* PtZn3 (Pm-3m), neutral Zn-on-Pt antisite, 32-atom cell, Pt-rich: HSE (remark: doubtful: it includes the strain energy of another functional's geometry) E_form 2.5 eV
* ZnCdMgSe₃ (P3m1), neutral Vac_Mg center (site 2 of 2), 48-atom cell, μi = μi(pure element): GAM (remark: doubtful: it includes the strain energy of another functional's geometry) E_form 3.5 eV
* Ga₄In₄As₃Sb₅ (Pmm2), neutral Asᵢ center, 32-atom cell, μi = μi(pure element): r²SCAN E_form 2.3 eV
* Hf2ZrAgN (P4/mmm), neutral B interstitial, 30-atom cell, from the pure elements: MACE-MPA-0 (machine-learned potential) E_form -0.2 eV
* BiAsSe₃, neutral Vac_Se center (next to 3 As) in a sheet, 45-atom cell, μi = μi(pure element): HSE (remark: doubtful: it includes the strain energy of another functional's geometry) E_form 1.6 eV
* SrCaSSe (R3m), neutral Se vacancy, 28-atom cell, from the pure elements: mBEEF (remark: doubtful: it includes the strain energy of another functional's geometry) E_form 4.9 eV
* Ga3AlP3Sb (R3m), neutral P-on-Ga antisite (next to 4 P), 32-atom cell, from the pure elements: vdW-DF2 (remark: doubtful: it includes the strain energy of another functional's geometry) E_form 2.3 eV
* Zn2Ga3Al6 (R-3m), neutral Ga vacancy (site 1 of 2), 44-atom cell, from the pure elements: PET-MAD-S 1.6 (machine-learned potential) E_form 0.1 eV
* Ca4Ag3Ge (R-3m), neutral B interstitial, 32-atom cell, from the pure elements: LDA (remark: doubtful: it includes the strain energy of another functional's geometry) E_form 1.7 eV
* Ni₅Rh₂Ir (I4/mmm), neutral Rh_Ir center, 32-atom cell, μi = μi(pure element): SevenNet-l3i5 (machine-learned potential) E_form -0.1 eV
* PtTaTe₅ (P2₁/m), neutral Vac_Te center (2-fold site), 28-atom cell, μi = μi(pure element): r2SCAN+D3(BJ) E_form 1.9 eV
* ZnAgY₄ (P4/mmm), neutral Y_Zn center, 24-atom cell, μi = μi(pure element): PET-MAD-S 1.6 (machine-learned potential) (remark: doubtful) E_form 1.8 eV
* Ti₆NO (R3̄), neutral Vac_N center, 32-atom cell, μi = μi(pure element): HSE (remark: doubtful: it includes the strain energy of another functional's geometry) E_form 4.2 eV
* AuK₂AsS₄ (P2₁/m), neutral Vac_As center, 32-atom cell, μi = μi(pure element): GGA-PBEsol E_form 1.4 eV
* ZrSc₃ (C2/m), neutral Vac_Zr center, 32-site supercell, μ_Sc at the Sc-rich limit: GGA-PBEsol E_form 1.7 eV
* Ti2CoNi2Si4 (P3m1), neutral Ni vacancy (next to 5 Si and 3 Ti), 36-atom cell, from the pure elements: HSE (remark: doubtful: it includes the strain energy of another functional's geometry) E_form 2.3 eV
* Mo₂WTe₆ (P6̄m2), neutral Vac_Te center (site 2 of 3), 36-atom cell, μi = μi(pure element): optB88-vdW (remark: doubtful: it includes the strain energy of another functional's geometry) E_form 2.6 eV
* MgPtCu4 (F-43m), neutral Cu-on-Mg antisite, 24-atom cell, from the pure elements: BEEF-vdW E_form 1.4 eV
* Ni₇Co₅Fe₄ (P2/m), neutral Vac_Fe center (site 4 of 4), 32-atom cell, μi = μi(pure element): HSE (remark: doubtful: it includes the strain energy of another functional's geometry) E_form 2.2 eV
* W₄NbTiN₆ (Pmm2), neutral Vac_Ti center, 48-atom cell, μi = μi(pure element): vdW-DF3-opt1 (remark: doubtful: it includes the strain energy of another functional's geometry) E_form 2.3 eV
* CdPb₂S₃ (Immm), neutral Vac_S center (site 2 of 2), 30-atom cell, μi = μi(pure element): PET-OMAD-S (machine-learned potential) E_form 2.1 eV
* HfLaGe₃ (P6₃/mmc), neutral Heᵢ center, 30-atom cell, μi = μi(pure element): GGA-PBEsol E_form 2.3 eV
* KNaMg2Bi2 (P4mm), neutral Mg-on-Na antisite, 24-atom cell, from the pure elements: TPSS (remark: doubtful: it includes the strain energy of another functional's geometry) E_form 1.2 eV
* Zn₃Ni₈Zr (P3m1), neutral Zr_Ni center (site 2 of 4), 36-atom cell, μi = μi(pure element): LDA (remark: doubtful: it includes the strain energy of another functional's geometry) E_form -1.1 eV